DFT results

triclinic Ga7Re(BF4)8 (space group No. 1) | r²SCAN | calculated band gap 3.1 eV
orthorhombic La2AuZn3 (space group No. 69) | r²SCAN | energy of formation -0.6 eV per atom
rhombohedral ordered Mg0.5Hg0.5Te (space group No. 160) | the study of doping limits (r²SCAN+rVV10, against HSE06's band edges) | p-type doping limit above the valence-band top 0.04 eV
triclinic Pb2Se5 (space group No. 1) | HSE06 with spin-orbit coupling | excess of the least direct gap over the band gap by HSE06 with spin-orbit coupling 0.23 eV | narrowing of HSE06's band gap by spin-orbit coupling 0.11 eV
SnTa2O6 (space group C2/c), interstitial Co | r²SCAN, against HSE06's band edges | defect's acceptor level, above the valence-band top 3.00 eV | defect's deepest level, from the nearer band edge 1.24 eV
orthorhombic Hf3Ga2Sb (space group No. 57) | r²SCAN | net moment 0.0 μB per atom
orthorhombic Ca2Cu3Ge5 (space group No. 72), (101) facet | r²SCAN | work function 4.0 eV
antiperovskite La3SnC | RPA on RPBE's orbitals, for r²SCAN+rVV10's lowest face | surface energy by the RPA 0.92 J/m²
monoclinic K2Ni2TeO6 (space group No. 12) | r²SCAN+U | net moment 0.0 μB per atom
tetragonal SrCd2Ge2 (space group No. 139) | r²SCAN | shear modulus 16 GPa | Young's modulus 43 GPa
Zn2Si2SbAs3 (space group C2), (101) surface | r²SCAN+rVV10 | surface energy 0.9 J/m²
cubic Cd3BeTe4 (space group No. 215) | the Wannier-Mott model (on r²SCAN's masses and permittivity) (remark: by the Wannier-Mott model) | calculated binding energy of the exciton that the optical gap counts 0.02 eV